monoclinic RaSrO4 (C2/m, No. 12) (12 GPa) was studied in HSE06, where its calculated bandgap equals 4.29 eV.
YIn3Ge4O14 (R-3m) was studied in MS-PBEl, where its calculated bandgap equals 2.22 eV.